Simulation summary

(0001) V₂Mo₂Al₃ surface (R3̄m), 18.4 Å film | SCAN+rVV10 (remark: doubtful: it includes the strain energy of another functional's geometry) | γ_surf: 2.43 J/m2